Task: estimate the PBEsol on rescaled r2SCAN geometries (VASP) result for Si_Al at the (111) intrinsic stacking fault in AlSb in F-43m, no. 216 (q = +1) (remark: not checked against measurements; uncertain by about 0.005 eV from the potential step across the fault).
Answer: dopant segregation energy at the site closest to the fault plane, taken from the side of the polar fault with the lower dopant energy, negative values meaning segregation is favored 0.009 eV and dopant segregation energy at the most favorable site near the fault, taken from the side of the polar fault with the lower dopant energy, negative values meaning segregation is favored 0.001 eV

Task: estimate the LDA + Kubo-Greenwood on PBEsol geometries result for randomly placed Ta vacancies in TaC in Fm-3m (5.8 per 100 lattice sites, or 12% of the Ta sites, atoms at rest, averaged over directions) (remark: not checked against measurements; some light atoms bonded to each other).
Answer: residual electrical resistivity 75.2 uOhm cm and ratio of residual resistivity ρ_0 to defect content 13 μΩ cm per % of sites

Task: estimate the optB88-vdW//rev-vdW-DF2 result for CHCHC adsorbed on the Pt(111) surface (remark: the same calculation in rev-vdW-DF2 missed its lab check).
Answer: E_form using CH4 gas and H2 gas as references 3.55 eV

Q: What does transition-state theory on r2SCAN+rVV10 give for the reaction C3H9OSi* + H2 → C3H10OSi + H* at a full inhibitor layer of (dimethylamino)trimethylsilane (bound by SiMe3(NMe2) + H* → SiC3H9* + C2H7N; 3.4 per nm²) on a-TiO2 (4.1 OH/nm²) (A = 1.46 nm², P = 10 Pa) (remark: this method missed its lab check on layers' densities and losses; one patch of a glass that a learned potential made)?
A: The common logarithm of the net per-site reaction rate in s⁻¹ at 150 °C, competition from other reactions ignored is -18.5, the common logarithm of the net per-site reaction rate in s⁻¹ at 250 °C, competition from other reactions ignored is -13.8, the common logarithm of the net per-site reaction rate in s⁻¹ at 350 °C, competition from other reactions ignored is -10.9 and the common logarithm of the net per-site reaction rate in s⁻¹ at 450 °C, competition from other reactions ignored is -9.0.

Task: estimate the harmonic transition-state theory on rev-vdW-DF2 result for decomposition of adsorbed CHC(O)CHCO to adsorbed OCCHCO and adsorbed CH on the Co(0001) surface (remark: this method missed its lab check on barriers).
Answer: 200 °C forward rate constant, log10(k/s⁻¹) 9.9, 300 °C forward rate constant, log10(k/s⁻¹) 10.5, 400 °C forward rate constant, log10(k/s⁻¹) 10.9 and log10 of the reverse reaction rate per site in s⁻¹ at unit coverages and 300 °C 6.9

Q: What does PBEsol on r2SCAN geometries give for solute Ni atoms in TiN in Fm-3m, no. 225 (rich limits from the elemental reference phases or the onset of spontaneous vacancy formation, neglecting secondary compound phases) (remark: not checked against measurements)?
A: The Ti-rich equilibrium activation enthalpy of interstitial diffusion, with its most stable site as the zero of energy is 4.74 eV and the N-rich equilibrium activation enthalpy of interstitial diffusion, with its most stable site as the zero of energy is 6.08 eV.

Task: estimate the LAK on r2SCAN geometries result for an In atom (bonded to 6 O; to 5 O without the defect; 2.87 Å from the defect) at an O vacancy holding two H (charge +2; as one H on metal and a hydroxyl; the missing O was bonded to 4 In; nearest metals In at 2.0 Å, In at 2.1 Å, In at 2.4 Å, In at 2.6 Å and In at 3.5 Å) in amorphous In-Zn oxide (In:Zn = 1:1) (remark: such values missed their lab check, which had only other elements; a learned potential made the glass).
Answer: C_Q (e²qQ/h) of ¹¹⁵In -140 MHz

Q: What does rev-vdW-DF2 give for Ru(acac)3 adsorbed on Ru/Si-terminated CsCl-type RuSi(110) (acac: acetylacetonate)?
A: The ΔZPE_ads is 0 eV, the net Bader charge of the adsorbate is -0.86 e, the ΔΦ (after minus before adsorption) at one adsorbate per 1.7 nm² is -1.38 eV and the largest harmonic frequency of the adsorbed species is 3110 cm^-1.

Q: What does binary-encounter-Bethe (BEB) theory on Hartree-Fock orbitals with an ωB97M-V threshold give for gaseous Ag(PF3) (name: (trifluorophosphine)silver) (remark: not checked against measurements; Hartree-Fock's electronic state may differ from DFT's)?
A: The total electron-impact ionization cross section Q_ion(50 eV) is 8.78 Å², the total electron-impact ionization cross section Q_ion(70 eV) is 9.75 Å², the total electron-impact ionization cross section Q_ion(100 eV) is 10.0 Å², the total electron-impact ionization cross section Q_ion(200 eV) is 8.85 Å², the total electron-impact ionization cross section Q_ion(500 eV) is 5.73 Å² and the total electron-impact ionization cross section Q_ion(1000 eV) is 3.63 Å².

Q: What does HSE06 give for B substituting for S in free-standing monolayer 2H-WS2 (remark: such values missed their lab check)?
A: The charge-state transition level (+1/0) referenced to the VBM is -0.12 eV, the charge-state transition level (+1/0) under the CBM is 2.48 eV, the CTL (+1/0) w.r.t. vacuum is -6.23 eV, the charge-state transition level (0/-1) referenced to the VBM is 0.85 eV, the charge-state transition level (0/-1) under the CBM is 1.51 eV and the CTL (0/-1) w.r.t. vacuum is -5.26 eV.

Q: What does HSE06 on r2SCAN+rVV10 geometries give for zinc blende Ga0.75Sc0.25N with Gd on 12.5% of the cation sites (stress-free, one quasi-random Ga30Sc12Gd6N48 cell) (remark: not checked against measurements)?
A: The total energy relative to the wurtzite structure is 76.2 meV per formula unit.

Q: What does r2SCAN+rVV10 give for the etch step (*N)2Si(OH)2 + HCOOH(g) → (*N)Si(OCHO)(OH)2 + *NH (HCOOH breaking the Si-N back bond; once the site has reacted with 1 H2O; the site also has a dative bond to *NH2) on β-Si3N4 (0001) slab with 6.0 surface NH2 and 6.0 surface NH per square nanometer (periodic surface cell, 1.50 nm² in area)?
A: The silicon-oxygen distance in the transition-state geometry, for the bond that forms is 2.03 Å, the nitrogen-hydrogen distance in the transition-state geometry, for the bond that forms is 1.61 Å, the O-H separation at the saddle point (bond broken in the reaction) is 1.18 Å, the Si-N separation at the saddle point (bond broken in the reaction) is 3.02 Å and the lower bound on the imaginary frequency of the transition state is 1128 cm^-1.

Task: estimate the optB88-vdW//rev-vdW-DF2 result for an adlayer of atomic H on Si-terminated NiSi2(111) (1.15 nm² cell) (remark: not checked against measurements).
Answer: E_form per adsorbate (mean, 0.9 nm⁻², H2(g) reference) -0.30 eV, E_form per adsorbate (mean, 2.6 nm⁻², H2(g) reference) -0.29 eV, E_form per adsorbate (mean, 5.2 nm⁻², H2(g) reference) -0.27 eV, E_form per adsorbate (mean, 7.8 nm⁻², H2(g) reference) -0.26 eV, E_form per adsorbate (mean, 10.4 nm⁻², H2(g) reference) -0.16 eV and E_form per adsorbate (mean, 13.0 nm⁻², H2(g) reference) -0.09 eV

Q: What does one-shot HSE06 on r2SCAN+rVV10 orbitals and geometries give for a free-standing (111) slab of polar orthorhombic (Pca21) Hf0.5Zr0.5O2 with 5 cation layers (polar axis [001], Hf planes alternating with Zr planes, 1×2 cell, 1 × (O²⁻ adsorbed on the + face, O²⁻ removed from the − face) per 91 Å² cell) (remark: this method missed its lab check; the k-mesh can miss a band edge)?
A: The bulk-referenced ionization potential of the positively polarized surface is 8.08 eV and the bulk-based ionization potential (IP) of the negative polar face is 7.82 eV.

Q: What does LAK on r2SCAN geometries give for a hydroxyl's O at interstitial H (charge -1; with two electrons trapped on metals) in non-crystalline InGaZnO4 formed by cooling at 270 kelvin per picosecond (remark: such values missed their lab check; a learned potential made the glass; some sites may ionize in a larger cell; some sites aren't minima in HSE06; most sites include a lasting rearrangement of the glass; most sites are probably less stable than at charge +1)?
A: The ¹⁷O C_Q magnitude (mean of 32 sites) is 5.79 MHz, the ¹⁷O NMR quadrupolar coupling magnitude abs(C_Q), lowest of 32 sites is 3.51 MHz, the highest absolute value of C_Q(¹⁷O) across 32 sites is 7.45 MHz, the ¹⁷O C_Q magnitude std. dev. (1σ, 32 sites) is 1.10 MHz, the ¹⁷O C_Q magnitude (mean of the 3 sites with 2 Ga and 1 Zn neighbors) is 5.37 MHz and the size of the quadrupole coupling C_Q of ¹⁷O (mean over the 4 sites where it's bonded to 2 In) is 5.96 MHz.

Q: What does DD-RSH-CAM give for the Gd_C defect in 4H-SiC in P6_3mc, no. 186 (lattice site of multiplicity 2 and Wyckoff letter a, bonded to 4 Si, bond lengths averaging 1.89 Å)?
A: The nearest-neighbour distance d_NN of Gd (neighbour: C), charge +5 is 2.52 Å, the Gd off-site displacement, q = +5 is 0.99 Å, the nearest-neighbour distance d_NN of Gd (neighbour: C), charge +4 is 2.50 Å, the Gd off-site displacement, q = +4 is 0.98 Å, the nearest-neighbour distance d_NN of Gd (neighbour: Si), charge +3 is 2.36 Å and the Gd off-site displacement, q = +3 is 1.00 Å.

Q: What does r2SCAN give for a Ga atom (bonded to 4 O; 3.73 Å from the defect) at an O vacancy (charge +2; the missing O was bonded to 2 In and 1 Ga; nearest metals In at 2.5 Å, In at 2.6 Å, Ga at 2.9 Å, Ga at 3.1 Å and In at 3.5 Å) in amorphous indium gallium oxide with an atomic In:Ga ratio of 3:1 (remark: such values missed their lab check; a learned potential made the glass; the sign means little, as η is near 1)?
A: The C_Q (e²qQ/h) of ⁷¹Ga is -7.2 MHz and the electric-field-gradient (EFG) asymmetry η is 0.94.

Q: What does r2SCAN+rVV10//rev-vdW-DF2 give for the reaction Ru(acac)2(CO)2* + H* → Ru(acac)(CO)2* + Hacac* on Ru(0001) (Hacac: acetylacetone (enol), acac: acetylacetonate) (remark: this method puts whole depositions too far uphill)?
A: The ΔE_rxn (species adsorbed separately) is -1.00 eV.

Q: What does r2SCAN-D4//ωB97X-D3(BJ) give for the gas-phase dissociative electron attachment e⁻ + SnMe3Ph → SnMe3 + Ph⁻ (remark: not checked against measurements)?
A: The reaction threshold energy from thermochemistry at 0 K is 2.24 eV.

Task: estimate the r2SCAN result for polar orthorhombic (Pca21) Hf0.5Zr0.5O2 with Mn on 3.12% of the cation sites and compensating vacancies on 1.56% of the O sites (stress-free, one quasi-random Zr16Hf15MnO63 cell, uniform polarization reversal with the polar and spacer layers swapping roles) (remark: not checked against measurements).
Answer: reaction energy of polarization switching, E_final − E_initial, without dopant rearrangement 15.7 meV per formula unit and ferroelectric polarization P_s along c, half of the total reversal 2P_s 48.8 μC/cm²

Task: estimate the transition-state theory on optB88-vdW//r2SCAN+rVV10 result for tricarbonyl(trimethylenemethane)ruthenium adsorbed on a full inhibitor layer of butylphosphonic acid (bound by BuPO3H2 → PC4H10O3* + H*; 3.8 per nm²) on bare TiSi2 (C54) (001) (1.57 nm² of surface per supercell) (remark: not checked against measurements; the slab has a lower form; with estimated vibrations).
Answer: Arrhenius activation energy for molecular desorption (250 °C) 0.83 eV, log10 of the molecular desorption rate constant in s⁻¹ at 150 °C 7.6, log10 of the molecular desorption rate constant in s⁻¹ at 250 °C 9.5 and log10 of the molecular desorption rate constant in s⁻¹ at 350 °C 10.8

Q: What does rev-vdW-DF2 give for the band of the skeletal bend at Mo bonded to Cl and three O (mixed with the skeletal bend at Ge bonded to three Ge and O; the lower in wavenumber of 2 such; one mode per cell) at the reacting site after the step O-H* + MoO2Cl2 → O-MoO2Cl* + HCl on Ge(100)-(2×1), with one OH and one H on each dimer, and every OH on the same side of the row (1.3 nm² cell) (remark: the product may have lower forms)?
A: The wave number (harmonic) is 297 cm^-1.

Q: What does transition-state theory on rev-vdW-DF2//r2SCAN+rVV10 (no better than guessing on published processes) give for the initial uptake of MoCl5 after the inhibitor pyridine (100 Pa; a layer with a one-molecule gap in each cell wherever it stays) on bare TiN(100) versus amorphous SiO2 with 4.1 OH per nm² (precursor supplied at 10 Pa) (remark: this method missed its lab check on sticking probabilities; first steps on ideal surfaces, not a film's selectivity; one patch of a glass that a learned potential made; the slab has a lower form; this approach missed its lab check on selectivity; uptake on SiO2 may be too low; uptake on TiN(100) may be too high)?
A: The log₁₀ of the uptake-rate ratio of TiN(100) to SiO2 at 250 °C is 2.0 and the log₁₀ of the uptake-rate ratio of TiN(100) to SiO2 at 550 °C is 2.8.

Q: What does rev-vdW-DF2//r2SCAN+rVV10 give for the reaction Zr* + 4 F* + 4 SiBr4(g) → Zr vacancy + ZrBr4(g) + 4 SiFBr3(g) at a top Zr atom (originally bonded to 6 F) on (100) surface of β-ZrF4 (periodic surface cell, 1.54 nm² in area) (remark: r2SCAN+rVV10 missed its lab check on which materials etch)?
A: The energy change of the overall reaction per etched atom is 1.49 eV.

Task: estimate the r2SCAN-D4//PBE0-D3(BJ) result for the gas-phase reaction AlMe2Ph → AlMe2 + Ph (remark: not checked against measurements).
Answer: bond dissociation enthalpy (BDE) at 298 K 361.5 kJ mol⁻¹

Q: What does ωB97M-V without VV10//ωB97X-D3(BJ) give for gaseous VO(OH) (name: hydroxooxovanadium) (remark: not checked against measurements)?
A: The isotropic static electronic polarizability is 5.61 Å^3.

Q: What does transition-state theory on HSE06-D3(BJ)//r2SCAN+rVV10 give for acetone adsorbed on methylated amorphous SiO2 with 2.8 × 10¹⁴ Si-CH3/cm² and 1.4 × 10¹⁴ OH/cm² (SiOCH model) (A = 1.45 nm², P = 10 Pa) (remark: not checked against measurements; one patch of a glass that a learned potential made; the slab may have a lower form)?
A: The log10 θ_eq of the intact molecule at 250 °C, neglecting reactions is -5.1.

Q: What does PBE0-D3(BJ) give for gaseous GeCl3(Me-amd) (Me-amd: N,N'-dimethylacetamidinato)?
A: The shortest Ge-Cl bond in the coordination sphere of the central atom is 2.155 Å, the longest Ge–Cl distance from central atom to ligand is 2.199 Å, the shortest Ge-N bond in the coordination sphere of the central atom is 1.898 Å, the longest Ge–N distance from central atom to ligand is 2.088 Å, the intrinsic atomic orbital (IAO) charge of the central Ge atom is 1.11 e and the net Bader charge on the Ge center is 2.08 e.

Q: What does RPBE-D3//r2SCAN+rVV10 give for AlMe3 adsorbed on GaN(0001), with three F for every four top Ga atoms (coverage 0.95 per nm², reacted: split into AlC2H6 (on F and Ga) and CH3 (on Ga), 1 Al-C bond opened) (remark: not checked against measurements; the slab has an unscreened polarization field; counts from the monomer, though the vapour can be largely dimers; other products may be lower)?
A: The energy of reactive adsorption from the gas phase, negative for exothermic adsorption is -4.13 eV.

Task: estimate the PBE0-D3(BJ) result for gaseous Si(NHtBu)(NMe2)3.
Answer: magnitude of the dipole moment 0.35 D, ε_HOMO -5.82 eV, computed ε_LUMO − ε_HOMO 5.55 eV, ZPVE 1019.5 kJ mol⁻¹, standard molar entropy at 298 K 615 J/(mol K) and harmonic wavenumber of the strongest infrared band 2974 cm^-1

Task: estimate the PBEsol (partly with r2SCAN force constants) + T-matrix and Boltzmann transport result for the In_Zn defect in zincite (ZnO) (charge state +1, free-carrier scattering neglected, defect concentration 1 × 10²⁰ cm⁻³) (remark: the same calculation in r2SCAN missed its lab check on dopants that give free carriers; the longest shear waves are probably too slow).
Answer: mean rate of pure mass-difference scattering of phonons by defects at 0.5 THz 0.0075 ns⁻¹ and mean rate of pure mass-difference scattering of phonons by defects at 1 THz 0.13 ns⁻¹

Q: What does r2SCAN on r2SCAN+rVV10 geometries give for the reaction Si-H + H2O → Si-OH + H2 of one molecule with one Si-H bond in a-SiC:H (42 at.% H, Si40C44H60) (for one representative 1.48 Å bond, attacked Si with Si–H 1.48 Å and Si–C 1.87, 1.89 and 1.90 Å, leaving H bonded to 1 Si) (remark: the same calculation in r2SCAN+rVV10 missed its lab check on reaction energies; the glass is a bond-switching model)?
A: The ΔE_rxn (vs. free molecule + empty glass, by-product removed to the gas phase, negative = favourable) is -0.64 eV.